DFT results

a-InGaZnO4 (low density, 4.75 g/cc), H atom (neighbours Ga at 1.67 Å (which has 3 O), In at 1.99 Å (4 O); nearest O at 2.66 and 2.67 Å) at an O vacancy holding one H (charge +1; as H on metal; the missing O was bonded to 2 In and 1 Ga; nearest metals Ga at 1.9 Å, In at 2.1 Å, In at 2.5 Å, Ga at 3.3 Å and In at 3.7 Å)
functional: LAK on r2SCAN geometries
remark: such values missed their lab check, which had only other elements; a learned potential made the glass
²H C_Q: 0.064 MHz
asymmetry parameter η of the electric field gradient tensor: 0.37